Relaxed structures from a DFT study of Sn on Zn's site at the threading mixed (a+c) dislocation in ZnO (P63mc)

They can include metastable forms and reference structures, such as a clean host or a free molecule. Learned potentials proposed many of the starting structures, and made any amorphous part.

The defect in the dipole's cell (O336SnZn335, charge -2), relaxed in r2SCAN:
672
Lattice="19.4025 -19.5811 2.2742 19.1206 19.5811 -3.3933 0 0 10.4225" pbc="T T T"
O 13.971 12.054 -2.146
O 23.589 12.13 -1.965
O 21.925 9.305 -1.946
O 17.161 12.082 -1.933
O 20.394 12.099 -1.887
Zn 28.381 7.498 -1.771
O 19.03 14.901 -1.762
O 22.209 14.926 -1.781
O 15.866 14.952 -1.843
Zn 13.866 10.174 -1.592
Zn 26.754 10.257 -1.603
O 20.919 17.729 -1.559
Zn 15.435 7.304 -1.489
O 17.715 17.741 -1.534
Zn 26.893 4.762 -1.386
Zn 25.171 7.496 -1.427
Zn 17.055 10.187 -1.377
Zn 23.54 10.265 -1.371
Zn 15.512 13.056 -1.378
Zn 25.214 13.065 -1.382
Zn 18.708 7.404 -1.297
Zn 21.963 7.46 -1.276
Zn 20.306 10.223 -1.299
Zn 23.729 4.699 -1.167
Zn 18.764 13.011 -1.243
Zn 21.999 13.043 -1.247
Zn 28.884 2.119 -1.08
Zn 20.514 4.664 -1.118
Zn 17.438 15.834 -1.078
Zn 20.618 15.838 -1.067
Zn 32.552 1.273 -0.95
Zn 25.711 1.96 -0.963
Zn 35.765 0.907 -0.936
Zn 22.532 1.911 -0.875
Zn 30.618 -0.483 -0.814
Zn 19.33 18.638 -0.835
O 32.922 4.767 -0.672
Zn 27.536 -0.739 -0.626
O 11.655 1.898 -0.538
O 8.462 1.955 -0.507
Zn 34.604 3.746 -0.426
O 7.23 4.721 -0.278
Zn 13.013 0.57 -0.232
O 10.556 4.634 -0.12
O 9.038 7.49 -0.073
Zn 6.865 0.943 0.029
Zn 10.038 0.887 0.002
O 29.89 4.788 0.008
Zn 17.016 -3.746 0.132
Zn 3.672 0.929 0.058
O 10.707 10.325 0.089
O 12.313 7.381 0.193
O 28.283 7.547 0.194
O 32.286 -4.729 0.333
Zn 5.6 3.746 0.26
Zn 8.842 3.725 0.316
Zn 31.583 3.988 0.414
O 13.96 4.401 0.352
Zn 7.374 6.553 0.444
O 13.909 10.222 0.404
O 26.682 10.304 0.365
Zn 12.13 3.579 0.515
O 15.492 7.325 0.508
O 25.131 7.5 0.54
O 26.86 4.731 0.58
Zn 10.598 6.472 0.619
Zn 29.956 6.644 0.614
O 17.083 10.215 0.613
O 23.503 10.292 0.602
O 15.544 13.093 0.63
O 25.148 13.122 0.591
Zn 15.581 -6.569 0.684
Zn 31.724 -6.526 0.652
O 12.369 -4.714 0.653
O 18.733 7.399 0.688
O 21.959 7.454 0.699
O 20.304 10.244 0.68
O 18.762 13.054 0.743
O 21.965 13.088 0.731
O 10.766 -7.483 0.811
O 33.895 -1.727 0.764
O 17.253 4.534 0.771
O 23.736 4.665 0.806
Zn 12.228 9.264 0.842
Zn 28.355 9.394 0.821
O 28.968 1.998 0.893
O 20.532 4.625 0.865
O 17.404 15.893 0.907
O 20.572 15.895 0.912
O 35.785 1.004 1.047
O 32.593 1.342 1.018
O 25.756 1.892 1.017
Zn 13.83 6.315 0.955
Zn 14.063 -3.87 1.052
Zn 33.657 -3.658 1.094
O 30.621 -0.529 1.133
O 19.362 1.828 1.135
O 22.561 1.856 1.105
Zn 28.503 3.871 1.135
Zn 26.79 6.617 1.076
Zn 15.453 9.206 1.127
Zn 25.145 9.361 1.139
Zn 13.914 12.054 1.1
O 19.287 18.7 1.142
O 7.617 -7.464 1.201
Zn 12.445 -6.576 1.23
O 9.32 -4.689 1.224
O 16.156 1.71 1.164
O 27.598 -0.829 1.327
Zn 15.579 3.618 1.349
Zn 17.1 6.446 1.268
Zn 23.592 6.552 1.317
Zn 18.69 9.282 1.283
Zn 21.934 9.327 1.292
Zn 17.127 12.076 1.274
Zn 20.378 12.095 1.344
Zn 23.597 12.133 1.275
Zn 10.841 -9.335 1.408
O 29.527 -3.485 1.437
O 21.301 -0.958 1.445
O 24.482 -0.938 1.372
Zn 25.364 3.773 1.445
Zn 20.362 6.52 1.377
Zn 15.791 14.899 1.41
O 6.241 -4.634 1.493
O 11.321 -1.945 1.515
O 14.896 -1.407 1.524
O 18.093 -1.023 1.529
Zn 35.55 -0.912 1.482
Zn 18.903 3.72 1.54
O 34.536 3.872 1.53
Zn 18.991 14.871 1.481
Zn 22.185 14.904 1.461
Zn 32.49 -0.654 1.581
Zn 22.16 3.742 1.553
Zn 9.276 -6.572 1.718
O 23.287 -3.746 1.712
O 26.489 -3.729 1.694
O 8.178 -1.817 1.67
O 12.965 0.591 1.724
Zn 27.425 1.084 1.727
Zn 30.703 1.517 1.747
Zn 17.698 17.685 1.698
Zn 20.896 17.691 1.676
Zn 10.97 -3.838 1.776
O 20.101 -3.76 1.824
O 4.993 -1.824 1.779
Zn 24.191 0.967 1.796
Zn 34.238 1.954 1.832
Zn 17.813 0.904 1.903
Zn 20.981 0.948 1.858
O 23.368 -14.874 1.973
O 21.898 -6.554 2.001
O 25.141 -6.546 1.95
Zn 29.288 -1.641 1.984
O 3.697 0.974 2.038
O 6.893 0.996 2.006
O 10.054 0.964 1.974
O 20.147 -14.889 2.056
O 21.907 -12.115 2.119
O 25.157 -12.087 2.087
O 23.573 -9.329 2.087
O 26.842 -9.292 2.135
O 28.436 -6.481 2.085
O 16.952 -3.886 2.091
Zn 7.858 -3.706 2.108
Zn 22.918 -1.847 2.145
Zn 26.099 -1.822 2.09
Zn 14.85 0.62 2.085
O 20.344 -9.349 2.204
O 18.692 -6.6 2.212
Zn 19.735 -1.86 2.237
O 5.625 3.795 2.244
O 16.987 -14.837 2.263
O 18.698 -12.098 2.297
Zn 4.686 -3.711 2.265
Zn 13.032 -1.438 2.332
O 31.389 3.683 2.26
O 8.885 3.795 2.305
Zn 19.87 -18.682 2.386
Zn 24.908 -4.637 2.414
Zn 28.199 -4.519 2.416
Zn 16.567 -1.977 2.353
Zn 9.833 -0.958 2.352
O 7.398 6.597 2.426
O 17.121 -9.336 2.487
Zn 21.725 -4.653 2.483
Zn 3.404 -0.92 2.516
Zn 6.611 -0.905 2.451
O 12.211 3.685 2.518
Zn 21.782 -15.868 2.569
O 15.496 -12.081 2.633
Zn 23.534 -7.443 2.646
O 15.495 -6.549 2.648
Zn 33.064 4.644 2.585
O 10.643 6.518 2.606
O 29.869 6.543 2.579
Zn 18.595 -15.898 2.694
Zn 23.547 -13.047 2.688
Zn 25.209 -10.223 2.729
Zn 26.778 -7.387 2.677
O 31.751 -6.484 2.659
Zn 18.612 -4.701 2.686
Zn 11.739 1.754 2.682
Zn 5.303 1.901 2.727
Zn 8.505 1.891 2.726
Zn 20.333 -13.074 2.789
Zn 21.987 -10.264 2.771
Zn 28.443 -10.218 2.848
Zn 20.349 -7.476 2.779
Zn 2.1 1.868 2.767
O 12.28 9.292 2.837
O 28.281 9.331 2.786
O 13.932 -9.305 2.911
O 13.855 -3.655 2.915
Zn 7.251 4.695 2.949
Zn 17.161 -13.046 3.041
Zn 18.787 -10.26 2.967
Zn 29.999 -7.362 2.978
O 13.885 6.328 2.957
O 26.716 6.536 3.044
O 12.329 -12.044 3.108
Zn 17.168 -7.473 3.087
O 33.645 -3.579 3.09
O 28.37 3.714 3.103
Zn 10.543 4.593 3.093
Zn 9.016 7.491 3.148
O 15.469 9.235 3.118
O 25.102 9.326 3.106
O 13.886 12.182 3.088
O 12.347 -6.497 3.198
Zn 15.5 -4.664 3.197
O 23.582 12.132 3.246
Zn 15.603 -10.248 3.32
Zn 30.058 4.711 3.252
O 17.127 6.425 3.255
O 23.553 6.497 3.289
O 18.699 9.277 3.265
O 21.92 9.307 3.266
Zn 10.661 10.34 3.315
O 17.133 12.105 3.266
O 20.378 12.107 3.324
O 10.751 -9.272 3.375
Zn 32.174 -4.769 3.362
O 15.646 3.544 3.354
O 25.295 3.679 3.416
O 20.357 6.483 3.355
Zn 12.249 7.376 3.402
Zn 28.379 7.495 3.44
O 22.178 14.93 3.436
O 15.66 14.984 3.392
Zn 14.004 -12.995 3.476
O 35.517 -0.85 3.458
O 32.455 -0.623 3.545
O 18.912 3.658 3.527
O 22.128 3.672 3.532
Zn 13.846 4.403 3.535
O 18.952 14.914 3.462
Zn 14.015 -7.465 3.561
Zn 13.837 10.252 3.619
Zn 26.753 10.255 3.608
O 9.183 -6.498 3.685
O 10.819 -3.702 3.736
O 27.356 0.946 3.708
O 30.624 1.334 3.712
Zn 15.426 7.333 3.722
O 17.678 17.733 3.679
O 20.899 17.725 3.656
Zn 12.425 -10.21 3.775
O 20.939 0.87 3.836
O 24.132 0.879 3.776
O 34.233 2.075 3.806
Zn 26.897 4.75 3.823
Zn 25.172 7.492 3.783
Zn 17.048 10.203 3.835
Zn 23.538 10.265 3.84
Zn 25.21 13.064 3.83
Zn 12.531 -4.666 3.904
O 17.774 0.831 3.878
Zn 18.707 7.411 3.915
Zn 21.963 7.459 3.934
Zn 20.302 10.227 3.912
Zn 15.501 13.058 3.866
O 29.297 -1.864 3.971
Zn 33.878 -1.818 4.005
O 14.773 0.569 4.043
Zn 17.215 4.592 3.981
Zn 23.737 4.69 4.042
Zn 18.749 13.012 3.975
Zn 21.991 13.043 3.966
Zn 10.863 -7.442 4.059
O 7.76 -3.625 4.079
O 22.883 -1.92 4.121
O 26.084 -1.908 4.065
Zn 28.901 2.098 4.141
Zn 20.517 4.664 4.093
Zn 17.32 15.829 4.118
Zn 20.572 15.834 4.141
O 4.618 -3.647 4.24
O 19.689 -1.937 4.212
Zn 25.735 1.93 4.246
O 16.573 -2.106 4.326
O 12.946 -1.306 4.29
O 9.739 -0.867 4.336
Zn 35.771 0.919 4.28
Zn 32.543 1.265 4.262
Zn 22.545 1.904 4.334
O 19.887 -18.624 4.366
Zn 7.657 -7.452 4.449
O 24.898 -4.684 4.39
O 28.234 -4.617 4.405
O 6.534 -0.832 4.429
Zn 30.652 -0.563 4.384
Zn 16.145 1.853 4.375
Zn 19.347 1.901 4.362
Zn 19.302 18.628 4.376
O 21.791 -15.821 4.547
Zn 9.351 -4.717 4.475
O 21.67 -4.701 4.454
O 3.346 -0.858 4.493
Zn 27.666 -0.835 4.53
O 32.926 4.776 4.537
O 23.505 -7.455 4.622
Zn 24.491 -0.884 4.613
O 18.583 -15.831 4.668
O 23.549 -13.01 4.665
O 21.96 -10.249 4.743
O 25.213 -10.206 4.708
O 20.282 -7.493 4.746
O 26.79 -7.403 4.665
O 18.514 -4.766 4.65
Zn 6.234 -4.654 4.738
Zn 21.297 -0.89 4.674
O 2.05 1.921 4.743
O 11.657 1.899 4.673
O 5.257 1.954 4.704
O 8.464 1.956 4.704
O 20.311 -13.036 4.762
O 28.485 -10.191 4.838
Zn 11.246 -2.07 4.76
Zn 14.876 -1.311 4.758
Zn 18.087 -0.91 4.753
Zn 34.602 3.748 4.782
O 18.729 -10.252 4.935
Zn 23.293 -3.683 4.94
Zn 26.534 -3.673 4.882
Zn 8.144 -1.868 4.904
O 7.232 4.723 4.934
O 17.108 -13.005 5.005
O 30.103 -7.338 4.98
Zn 4.966 -1.86 5.014
Zn 13.016 0.572 4.979
Zn 18.305 -17.729 5.129
O 17.067 -7.512 5.053
Zn 20.111 -3.679 5.058
Zn 29.811 -3.55 5.055
O 10.557 4.637 5.092
O 9.042 7.497 5.139
Zn 23.41 -14.901 5.208
Zn 21.905 -6.493 5.236
Zn 25.124 -6.478 5.186
O 15.335 -4.77 5.151
O 31.735 -4.425 5.219
Zn 6.867 0.944 5.24
Zn 10.04 0.888 5.213
O 29.883 4.799 5.213
Zn 20.213 -14.924 5.297
Zn 25.166 -12.084 5.318
O 15.516 -10.272 5.284
Zn 23.582 -9.295 5.321
Zn 28.382 -6.407 5.293
Zn 17.02 -3.746 5.342
Zn 3.676 0.931 5.271
O 10.715 10.347 5.313
O 13.902 -13.045 5.439
Zn 21.946 -12.115 5.358
Zn 20.382 -9.32 5.446
Zn 26.823 -9.261 5.358
O 12.314 7.39 5.403
O 28.281 7.552 5.404
Zn 17.084 -14.895 5.511
Zn 18.767 -12.112 5.542
O 13.902 -7.517 5.524
Zn 18.73 -6.541 5.456
Zn 5.603 3.748 5.471
Zn 8.844 3.726 5.527
Zn 31.581 4.012 5.62
O 13.959 4.406 5.563
O 13.901 10.261 5.606
O 26.681 10.306 5.575
O 12.331 -10.263 5.738
Zn 17.189 -9.343 5.731
Zn 12.131 3.581 5.725
Zn 7.377 6.557 5.654
O 15.487 7.34 5.716
O 25.128 7.504 5.75
Zn 31.632 -6.349 5.834
O 26.854 4.74 5.788
Zn 10.601 6.476 5.828
Zn 29.954 6.652 5.825
O 17.083 10.223 5.821
O 23.502 10.294 5.812
O 25.147 13.122 5.802
Zn 15.586 -12.132 5.878
Zn 15.582 -6.572 5.896
O 12.365 -4.718 5.864
O 18.731 7.404 5.898
O 21.956 7.457 5.908
O 20.302 10.246 5.89
O 15.558 13.097 5.851
O 21.964 13.088 5.942
O 10.764 -7.485 6.023
O 33.833 -1.738 5.992
O 17.25 4.541 5.98
O 23.731 4.67 6.014
Zn 12.238 9.275 6.049
Zn 28.354 9.398 6.033
O 18.761 13.054 5.956
O 28.962 2.017 6.111
O 20.529 4.628 6.075
O 17.373 15.896 6.096
O 20.56 15.894 6.118
Zn 14.019 -9.354 6.157
Zn 33.371 -3.662 6.244
O 32.59 1.347 6.233
O 25.744 1.903 6.223
Zn 13.831 6.321 6.163
Zn 14.061 -3.88 6.26
O 30.597 -0.498 6.341
O 35.777 0.989 6.263
O 19.359 1.831 6.345
O 22.557 1.86 6.314
Zn 28.498 3.888 6.346
Zn 26.788 6.624 6.287
Zn 15.441 9.23 6.327
Zn 25.143 9.364 6.35
Zn 13.885 12.118 6.288
Zn 12.434 -12.108 6.356
O 7.613 -7.465 6.413
Zn 12.443 -6.58 6.442
O 9.314 -4.689 6.436
O 16.154 1.714 6.373
O 19.273 18.696 6.353
O 27.579 -0.819 6.492
Zn 17.094 6.456 6.475
Zn 23.589 6.556 6.526
Zn 18.686 9.286 6.494
Zn 21.932 9.329 6.502
Zn 17.126 12.08 6.503
Zn 23.595 12.134 6.487
Zn 10.839 -9.338 6.619
O 24.475 -0.932 6.587
Zn 15.579 3.621 6.559
Zn 20.359 6.524 6.587
Zn 20.376 12.098 6.558
Zn 15.724 14.927 6.596
O 6.229 -4.633 6.707
O 11.319 -1.947 6.726
O 14.899 -1.4 6.737
O 18.093 -1.02 6.739
O 21.296 -0.955 6.654
Zn 35.509 -0.928 6.695
Zn 18.9 3.724 6.749
Zn 25.359 3.781 6.651
O 34.537 3.874 6.738
Zn 18.962 14.881 6.679
Zn 22.175 14.908 6.667
Zn 32.458 -0.634 6.812
Zn 22.157 3.745 6.762
Zn 9.273 -6.573 6.929
O 23.272 -3.746 6.919
O 26.44 -3.73 6.863
O 29.522 -3.482 6.936
O 8.174 -1.818 6.882
O 12.963 0.59 6.935
Zn 27.412 1.083 6.908
Zn 30.699 1.543 6.949
Zn 17.679 17.677 6.903
Zn 20.886 17.689 6.882
Zn 10.966 -3.84 6.987
O 20.095 -3.759 7.033
O 4.983 -1.826 6.992
Zn 24.185 0.971 7.004
Zn 34.239 1.957 7.037
O 18.254 -17.663 7.105
Zn 17.81 0.906 7.112
Zn 20.978 0.95 7.066
O 23.369 -14.874 7.184
O 21.897 -6.555 7.212
O 25.14 -6.548 7.169
Zn 29.252 -1.607 7.162
O 6.889 0.993 7.218
O 10.052 0.961 7.184
O 20.149 -14.887 7.268
O 21.908 -12.116 7.33
O 25.157 -12.091 7.297
O 23.573 -9.332 7.297
O 26.841 -9.304 7.343
O 28.428 -6.505 7.296
O 16.951 -3.884 7.301
Zn 7.85 -3.708 7.319
Zn 22.912 -1.847 7.35
Zn 26.099 -1.824 7.279
Zn 14.849 0.623 7.296
O 3.691 0.97 7.251
O 20.344 -9.349 7.414
O 18.691 -6.599 7.423
Zn 19.733 -1.859 7.447
O 16.988 -14.836 7.475
O 18.699 -12.098 7.508
Zn 4.667 -3.713 7.476
Zn 13.033 -1.441 7.54
O 31.388 3.696 7.462
O 5.622 3.792 7.455
O 8.882 3.791 7.516
Zn 19.874 -18.678 7.6
Zn 24.882 -4.64 7.623
Zn 28.087 -4.574 7.561
Zn 16.568 -1.975 7.563
Zn 9.83 -0.961 7.563
O 7.396 6.593 7.637
O 17.122 -9.334 7.697
Zn 21.715 -4.654 7.693
Zn 3.389 -0.925 7.726
Zn 6.604 -0.908 7.662
O 12.21 3.68 7.728
Zn 21.784 -15.867 7.781
O 15.498 -12.077 7.843
O 31.771 -6.355 7.83
Zn 33.067 4.644 7.799
O 10.639 6.509 7.815
O 29.87 6.549 7.79
Zn 18.597 -15.893 7.907
Zn 23.547 -13.048 7.899
Zn 25.207 -10.228 7.939
Zn 23.531 -7.447 7.857
Zn 26.775 -7.406 7.888
O 15.495 -6.546 7.86
Zn 18.609 -4.7 7.897
Zn 11.736 1.75 7.892
Zn 5.299 1.897 7.938
Zn 8.502 1.887 7.937
Zn 20.334 -13.072 8.001
Zn 21.987 -10.265 7.982
Zn 20.348 -7.477 7.99
Zn 2.094 1.863 7.978
O 12.281 9.267 8.046
O 28.283 9.335 7.997
Zn 28.452 -10.208 8.058
O 13.932 -9.303 8.121
O 13.854 -3.652 8.121
Zn 18.787 -10.259 8.179
Zn 30.049 -7.319 8.165
O 33.553 -3.603 8.238
Zn 7.249 4.691 8.16
O 13.885 6.316 8.167
Zn 17.161 -13.045 8.251
O 12.33 -12.04 8.32
Zn 17.168 -7.472 8.299
O 28.369 3.738 8.313
Zn 10.54 4.586 8.304
O 26.716 6.545 8.254
O 15.501 9.19 8.319
O 25.104 9.328 8.317
O 12.348 -6.495 8.409
Zn 15.5 -4.661 8.408
Zn 9.014 7.484 8.357
Zn 15.604 -10.245 8.531
Zn 30.063 4.719 8.468
O 17.138 6.41 8.462
O 23.552 6.503 8.499
O 18.71 9.267 8.476
Zn 10.664 10.321 8.513
O 10.751 -9.27 8.585
O 15.646 3.539 8.565
O 25.288 3.699 8.623
O 20.36 6.48 8.565
Zn 12.246 7.356 8.613
Zn 14.007 -12.987 8.689
O 35.489 -0.864 8.67
O 18.913 3.655 8.737
O 22.126 3.676 8.742
Zn 13.844 4.393 8.746
Zn 14.016 -7.463 8.773
Zn 32.002 -4.637 8.809
O 32.423 -0.622 8.777
O 9.183 -6.498 8.896
O 10.819 -3.703 8.948
O 27.326 0.991 8.896
O 30.627 1.382 8.923
Zn 12.425 -10.206 8.986
O 20.933 0.871 9.045
O 24.119 0.893 8.986
O 34.238 2.076 9.013
Zn 12.532 -4.664 9.116
O 17.77 0.831 9.088
Zn 33.841 -1.85 9.187
O 29.159 -1.694 9.198
Zn 17.216 4.583 9.194
Zn 10.863 -7.44 9.271
O 7.758 -3.626 9.289
O 22.858 -1.922 9.328
O 26.041 -1.895 9.265
O 14.77 0.569 9.255
O 4.614 -3.647 9.449
O 19.679 -1.938 9.423
O 16.569 -2.107 9.537
O 12.943 -1.307 9.5
O 9.737 -0.868 9.547
O 19.879 -18.634 9.58
O 24.86 -4.686 9.602
O 28.082 -4.632 9.609
O 6.531 -0.833 9.641
Zn 16.143 1.851 9.588
Zn 19.342 1.9 9.574
Zn 7.657 -7.45 9.66
Zn 9.35 -4.717 9.686
O 21.653 -4.707 9.665
O 3.34 -0.86 9.704
O 21.788 -15.825 9.759
O 23.5 -7.46 9.833
Zn 24.45 -0.871 9.818
O 18.581 -15.837 9.881
O 23.546 -13.014 9.876
O 25.209 -10.211 9.92
O 26.785 -7.416 9.878
O 18.507 -4.768 9.862
Zn 6.23 -4.653 9.948
Sn 29.862 -3.574 9.872
Zn 21.28 -0.886 9.888
O 5.254 1.953 9.915
O 20.31 -13.039 9.974
O 21.957 -10.252 9.954
O 28.48 -10.197 10.048
O 20.279 -7.496 9.958
Zn 11.244 -2.07 9.97
Zn 14.872 -1.311 9.966
Zn 18.08 -0.91 9.966
O 2.046 1.92 9.954
O 18.728 -10.253 10.146
Zn 26.437 -3.635 10.145
Zn 8.142 -1.868 10.114
O 17.108 -13.006 10.216
O 30.121 -7.345 10.18
Zn 23.262 -3.68 10.157
Zn 4.961 -1.861 10.223
Zn 18.298 -17.736 10.341
O 17.065 -7.513 10.264
Zn 20.099 -3.678 10.271
Zn 23.408 -14.904 10.419
Zn 21.902 -6.497 10.448
Zn 25.118 -6.482 10.392
O 15.331 -4.767 10.363
Zn 20.211 -14.928 10.508
Zn 25.163 -12.089 10.53
O 15.516 -10.273 10.496
Zn 23.579 -9.298 10.534
Zn 28.373 -6.449 10.523
Zn 21.944 -12.117 10.57
Zn 26.817 -9.274 10.574
Zn 17.084 -14.895 10.722
O 13.903 -13.045 10.651
Zn 20.381 -9.323 10.658
O 13.902 -7.517 10.735
Zn 18.728 -6.542 10.668
Zn 18.767 -12.113 10.754
O 12.333 -10.261 10.949
Zn 17.188 -9.343 10.943
Zn 15.588 -12.132 11.091
Zn 14.02 -9.352 11.369
Zn 12.436 -12.105 11.567
O 18.248 -17.668 12.316
